DFT results

Crystal  Symmetry  Case  Method  Remark  N↑ − N↓ in the atom's Voronoi cell [electrons]
HfO2  Pca21  F on O's site next to N on O's site, charge +1, spin 1/2, on the O site with 3 Hf at a mean 2.10 Å and the O site with 3 Hf at a mean 2.10 Å, about C1 symmetry, nucleus: F with 3 Hf at 2.13 to 2.34 Å, part of the defect, 2.86 Å from the atom with the most spin  PBEsol on HSE06 geometries  the electron may be partly the host's own  -0.002
4H-SiC  P63mc  Mg on Si's site next to vanadium (V, which isn't a vacancy) on Si's site, 4H polytype, charge 0, spin 1/2, on the hexagonal site of Si and the quasi-cubic site of Si, about C1 symmetry, nucleus: Si with 4 C at 1.85 to 1.89 Å, 1.85 Å from the atom with the most spin, the higher in isotropic coupling's size of 2 such  PBEsol on HSE06 geometries  -  0.010